Σ = 19 (331) copper grain boundary with a substitutional sulfur solute on the compact site / PET-MAD (a learned potential) / segregation energy per defect: -0.0949 eV / E_GB: 0.803 J/m2 / excess volume V_ex: 1.31 angstrom